r2SCAN+rVV10 predicts that monoclinic SbTe2Se6 [#12] has a DOS at E_F with SOC of 0.30 per eV per atom.
r²SCAN gives the (10-10) surface plane of hexagonal Hf3IrCu2Al3 [#189] (top layer Hf, then Cu) a WF of 3.49 eV.
In the lab, MnB2 (P6/mmm) shows a work function of 4.14 eV (probably effective work function, thermionic emission). r²SCAN predicts that the (0001) surface plane of AlB2-type MnB2 [#191] (top layer 2 B, then Mn) has a WF of 6.41 eV.
r²SCAN predicts that a neutral V_O center in cubic Bi3Ru3O11 [#201] (Wyckoff position 8e at (0.15, 0.15, 0.15), O-rich limit) has an E_form of 2.19 eV.
r²SCAN predicts that the (011) surface plane of orthorhombic LaY7O12 [#24] (top layer O, then YO, from the bulk band edges) has a CBM depth below vacuum of 0.56 eV.
r2SCAN with HSE06 band edges gives a P_N center in orthorhombic Rb2Pt(CN)4 [#74] (Wyckoff 8g, x = 0.25, y = 0.53, z = 0.25, equilibrium with the decomposition phases) a ΔH_f (E_F = E_VBM + E_g/2) of 3.98 eV.
r2SCAN+rVV10 gives the (110) surface plane of cubic K2SnBr6 [#225] (top layer half a plane of Br, then K2SnBr2, from the bulk band edges) an ionization potential of 6.98 eV.
r2SCAN+rVV10 gives the (010) surface plane of orthorhombic Ta3SiTe6 [#62] (top layer 3 Te, then Ta3Si) a WF of 4.81 eV.
r²SCAN predicts that the (001) surface plane of triclinic K2Cu3(SeO3)4 [#2] (top layer Se, then 2 O) has an outward displacement of the outermost Se atoms relative to the slab centre of -0.02 angstrom.
r²SCAN predicts that the (010) surface plane of olivine-type Ca2SiS4 (top layer half a plane of Ca, then S, from the bulk band edges) has a CBM depth below vacuum of 1.79 eV.
HSE gives Sn on Al's site in Al7BN8 [Cm] (site 4b at 0.34 0.24 0.17) a ZPL energy for hole capture by the 0 charge state of 3.82 eV, a relaxation energy E_rel (hole capture, initial charge 0) of 1.27 eV, a mean phonon energy of the q → q + 1 hole-capture transition with q = 0 of 76 meV, a lower limit of the Huang-Rhys parameter for hole capture at q = 0 of 16.8, a classical hole capture barrier from the configuration coordinate diagram (initial charge 0) of 1.28 eV and a luminescence band maximum for radiative capture of a hole by the defect with charge 0 of 2.55 eV.
r²SCAN predicts that the (100) surface plane of NaCl-type SnAs (top layer SnAs, then SnAs) has a WF of 4.28 eV.
r2SCAN+rVV10 gives the (001) surface plane of tetragonal PbTe3 [#123] (top layer PbTe, then 2 Te) a WF of 4.67 eV.
r2SCAN+rVV10 with HSE06 band edges gives a N_S center in monoclinic LaInGeS4 [#4] (under growth conditions most conducive to the defect, on the 2a site at (0.01, 0.26, 0.78)) a formation energy (charge +1, Fermi level at VBM) of 1.22 eV and a formation energy (charge -1, Fermi level at VBM) of 2.93 eV.
r2SCAN+rVV10 gives the (001) surface plane of tetragonal LuOBr [#129] (top layer Br, then Lu) a surface energy of 0.15 J m-2.
r2SCAN with HSE06 band edges gives F on O's site in Pr2O2Te [I4/mmm] (in the growth that favours it most) a formation energy (charge +1, Fermi level at VBM) of -1.90 eV and a formation energy (charge 0, Fermi level at VBM) of 0.38 eV.
r2SCAN+U predicts that the (010) surface plane of monoclinic BaMnFeF7 [#14] (top layer F, then F) has a surface energy of 0.63 J m-2.
r2SCAN with HSE06 band edges predicts that a V_As center in chalcopyrite ZnSiAs2 has an E(+/0) - E_VBM of 0.53 eV, an E_CBM - E(+/0) of 1.23 eV, an E(0/-) - E_VBM of 0.57 eV, an E_CBM - E(0/-) of 1.20 eV, an E(-/2-) - E_VBM of 1.32 eV and an E_CBM - E(-/2-) of 0.45 eV.
r2SCAN+U gives a randomly mixed alloy of Sr6YMn0.75Sc0.25(BO3)6 [#2] a mean nearest-neighbour Mn–O distance of 2.04 angstrom and a mean nearest-neighbour Sc–O distance of 2.08 angstrom.
DD-RSH-CAM predicts that interstitial C in 2H-WS2 [P63/mmc] has an E(0/-) - E_VBM of 0.80 eV, an E_CBM - E(0/-) of 0.82 eV, an E(-/2-) - E_VBM of 1.36 eV and an E_CBM - E(-/2-) of 0.26 eV.
HSE gives a Ni_Ta center in hexagonal BiTa7O19 [#188] (Wyckoff position 2c at (1/3, 2/3, 0)) an E(2+/+) - E_VBM of 1.05 eV, an E_CBM - E(2+/+) of 3.36 eV, an E(+/3-) - E_VBM of 1.08 eV and an E_CBM - E(+/3-) of 3.34 eV.
r2SCAN+U predicts that Y2AlCrO6 [P21/c] has a volume of 10.6 Å³ per atom.
r²SCAN predicts that a self-trapped hole in RbBe2P3O10 [C2/c] has a self-trapping energy of 0.96 eV, a level position above the VBM of 2.38 eV, an energy cost of the lattice distortion of 1.42 eV and a barrier height for site-to-site hopping of 0.23 eV.
r2SCAN+rVV10 with HSE06 band edges gives a Ba_Cs center in monoclinic CsOH·3H2O [#14] a ZPL energy for hole capture by the 0 charge state of 6.04 eV, a relaxation energy E_rel (hole capture, initial charge 0) of 1.57 eV, a mean phonon energy of the q → q + 1 hole-capture transition with q = 0 of 106 meV, a classical hole capture barrier from the configuration coordinate diagram (initial charge 0) of 3.20 eV, a luminescence band maximum for radiative capture of a hole by the defect with charge 0 of 4.48 eV and an emission linewidth at 300 K for hole capture by the 0 charge state of 0.97 eV.